Computed values

crystal; space group; theory; result
HgP2; P21/c; r²SCAN; "gap slope with pressure 45.3 meV/GPa; calculated gap slope with log volume -2.74 eV; calculated least direct gap slope with log volume -1.67 eV; hydrostatic bulk modulus 60.5 GPa"
orthorhombic BiClF2; Cmcm, no. 63; r2SCAN + spin-orbit coupling; "valence spin splitting 0.00 meV; valence spin splitting coefficient α 0.00 eV Å; conduction spin splitting 0.00 meV; conduction spin splitting coefficient α 0.00 eV Å"
monoclinic Mg3HfTi2N6; C2/m, no. 12; r2SCAN shifted to the HSE06 gap; "refractive index at long wavelengths 2.87; electronic permittivity 8.22; refractive index at 589 nm 3.19; birefringence at long wavelengths 0.338; birefringence at 589 nm 0.472; onset of direct absorption at 1 per μm 2.75 eV"
monoclinic CrNbSe4; P2/m, no. 10; r2SCAN+rVV10; "mean Bader charge (Cr) 1.21 e; mean Bader charge (Nb) 1.74 e; mean Bader charge (Se) -0.74 e"